According to r²SCAN, Zn0.67Mg0.33O (wurtzite), Sc content 8.33% of cation sites, compensating cation vacancies 4.17% of cation sites (stress-free, one quasi-random Zn26Mg16Sc4O48 cell) (remark: the same calculation in HSE06 missed its lab check) has a computed bandgap energy (counting any defect levels) of 2.08 eV.

At the r²SCAN on r²SCAN+rVV10 geometries level, a surface Co atom (bonded to 9 Co, and to Cl of the adsorbate; 0.1 Å above the adsorbate-free surface's top heavy atom; one of 3 alike) beside adsorbed atomic Cl on adsorbate-free Co (0001) facet (coverage 1.19 per nm²) shows a ground-state Bader charge of Co of 0.12 e, a final-state Bader charge of Co, including the core-hole charge of 0.00 e, a Co atomic spin moment (ground state) of 1.84 μ_B and a spin moment on the cobalt atom in the core-hole final state of 0.52 μ_B.